Computed values

We ran WC on NbV3Co4Si4 (Pm) and found that its average DOS within approximately ±0.4 eV of the Fermi level is 0.706 states/eV per atom.
When BaSbAs2 (C2/m) ([010]–[100] shear strain: +6.75%) is calculated with MS-B86bl, the average DOS within approximately ±0.2 eV of the Fermi level is 0.061 states/eV per atom.
We ran r2SCAN on Ga4SiC4 (P63mc) (under biaxial strain of +0.75% in the (0001) plane) and found that its electron effective mass m* is 0.28 m_e.
We ran rVV10 on C10H8Br2Cl2As2Pt (P-1) and found that its hole eff. mass (directional harmonic avg.) is 1.917 m_e.